Computed values

formula	space group	system	measured	theory	formation energy [eV/atom]
Be3SiAs2Se2	P-4m2	-	-	DFT (r2SCAN)	-0.60
Sb3AsO6	P-1	-	-	r²SCAN+rVV10	-1.40
In8Sn2O15	C2/c	-	-	DFT (r2SCAN)	-1.73
In4WO5	I4/m	-	-	r²SCAN+rVV10	-1.49
Zr6Ti2Re	R-3	-	-	DFT (r2SCAN)	-0.03
YC7	C2/m	-	-	DFT (r2SCAN)	-0.10
SrNi2Ge	P63/mmc	-	-	DFT (PBEsol)	-0.43
BeSiSe3	Cm	no spin	-	r²SCAN+rVV10	-0.55
CuPt-ordered InGaSb2	R3m	-	-	r²SCAN+rVV10	-0.18
SrSn2O5	Cmcm	-	-	hybrid DFT (HSE06)	-1.96
MgS2	Pa-3	-	-	hybrid DFT (HSE06)	-1.05
platinic oxide	R-3m	-	PtO2 (phase not stated): formation enthalpy -133.98 kJ/mol (298 K)	optB86b-vdW	-0.57
Y6ScS8	Fm-3m	-	-	DFT (r2SCAN)	-2.33
PtIrO2	R-3m	-	-	DFT (r2SCAN)	-0.44
ScHfAs2	P4/mmm	-	-	DFT (r2SCAN)	-1.37
HfZrRuTe	P4/nmm	-	-	DFT (r2SCAN)	-0.28
MgNiO2	Fd-3m	-	-	r²SCAN+U	-2.14
NaGa2(N3)N2	Cmc21	-	-	DFT (r2SCAN)	-0.33
Sn4As2Te	R-3m	-	-	DFT (r2SCAN)	-0.08
Sr4Ga7Al3Ge13	P-43n	-	-	DFT (r2SCAN)	-0.31
CsAcS2	R-3m	-	-	r²SCAN+rVV10	-2.19
Ti3ZnN	Pm-3m	-	-	DFT (r2SCAN)	-0.98
LaBiBr6	P-6	-	-	DFT (r2SCAN)	-1.52
PdGa2	Fm-3m	-	-	DFT (r2SCAN)	-0.44
KOsO3	R-3	-	-	r²SCAN+rVV10	-1.43
molybdenum	Pm-3n	-	-	DFT (r2SCAN)	0.11
SbAsTe2S	P3m1	-	-	r²SCAN+rVV10	-0.10
PbSnO2	P4mm	-	-	DFT (r2SCAN)	-1.32
Cs2BaHgSiTe5	Pnma	-	-	DFT (r2SCAN)	-0.94
Cr2Mn6Cu3Al8Si10	I4/mmm	-	-	DFT (r2SCAN)	-0.28
YZnO2F	R3m	-	-	DFT (r2SCAN)	-3.03
CuPt3O6	Cmmm	-	-	r²SCAN+U	-0.74